Simulation summary

crystal	case	method	remark	result
hydroxylated m-HfO2(-111) surface (OH coverage: 2.3 nm⁻² terminal, 2.3 nm⁻² bridging)	band of the symmetric C-H stretch of CH2 bonded to two C (one mode per cell) at the reacting site after the step O-H* + Ru(EtCp)(dmpd) → O-Ru(EtCp)* + Hdmpd (dmpd = 2,4-dimethylpentadienyl), 1.3 nm² cell	r2SCAN+rVV10	such values missed their lab check in r2SCAN+rVV10; the product may have lower forms	harmonic frequency 2994 1/cm; ν_anh (Morse estimate) 2862 1/cm; harmonic band position after H → D exchange 2181 1/cm
α-cristobalite SiO2(101) surface with 4.9 single silanol groups per nm²	band of the O-H stretch of weakly hydrogen-bonded OH bonded to Si (the lower in wavenumber of 2 such; 2 modes per cell) at the reacting site before the step O-H* + HfCp(NMe2)3 → O-Hf(C5H5)(NMe2)2* + HNMe2, 1.6 nm² cell	rev-vdW-DF2	such values missed their lab check in r2SCAN+rVV10	intensity-weighted mean harmonic frequency 3539 1/cm
Mo(110) covered by half a monolayer of O in 3-fold hollow sites with (2×1) periodicity	band of the in-plane vibration of H bonded to three Mo (mixed with the up-and-down vibration of H bonded to three Mo; the higher in wavenumber of 2 such; one mode per cell) at the reacting site after the step N2H4 → NHNH2* + H* (N2H4 dissociates at a bond to H), 1.1 nm² cell	DFT (PBEsol)	such values missed their lab check in r2SCAN+rVV10; the product may have lower forms	harmonic frequency 906 1/cm
InGaZnO4 (amorphous, surface OH: 6.9 nm⁻²)	band of the umbrella of CH3 bonded to Sn (2 modes per cell) at the reacting site after the step O-SnMe3* + H2O → O-SnMe2(OH)* + CH4 (earlier: SnMe4 binds at O-H and loses Me as CH4), 1.2 nm² cell	r2SCAN+rVV10	such values missed their lab check in r2SCAN+rVV10; one small patch, and a learned potential made the glass; the product may have lower forms	intensity-weighted mean harmonic frequency 1200 1/cm; harmonic band position after H → D exchange 927 1/cm
a-Si3N4 with 4.3 NH2 sites/nm² and 4.3 NH sites/nm²	band of the N-H stretch of hydrogen-bonded NH bonded to two Si (one mode per cell) at the reacting site before the step N-H* + Hf(NMe2)4 → N-Hf(NMe2)3* + HNMe2, 1.2 nm² cell	rev-vdW-DF2	such values missed their lab check in r2SCAN+rVV10; one small patch, and a learned potential made the glass	harmonic frequency 3315 1/cm
H-terminated Si(100)-(2×1) (one H per dimer atom)	band of the Si-H stretch of SiH bonded to three Si (the 3rd highest in wavenumber of 3 such; one mode per cell) at the reacting site after the step Si-H* + Ir(acac)3 → Si-Ir(acac)2* + Hacac, 1.2 nm² cell	rev-vdW-DF2	the product may have lower forms	harmonic frequency 2049 1/cm
pristine Ru(0001)	band of the skeletal bend at CH bonded to two C and Ru (mixed with the Ru-C stretch of CH bonded to two C and Ru; the lower in wavenumber of 2 such; one mode per cell) at the reacting site after the step C5H5* → C5H4* + H* (earlier: Cp is adsorbed alone), 1.0 nm² cell	rev-vdW-DF2	such values missed their lab check in r2SCAN+rVV10; the product may have lower forms	harmonic frequency 606 1/cm
gallium nitride	(Si_Ga–Vac_Ga) defect complex, charge -2, C1 symmetry, local vibrational mode: the 4th highest of 6 found about its light atoms, in a phonon gap	r2SCAN meta-GGA	its lab check passed, but had no case like this; the defect has a further local mode, which wasn't calculated	harmonic vibrational frequency 450 1/cm; harmonic wavenumber for ²⁸Si → ³⁰Si isotopic substitution at the Si atom of the defect 447 1/cm; harmonic wavenumber after ¹⁴N → ¹⁵N isotope substitution at an N site 1.69 Å from the defect Si atom 445 1/cm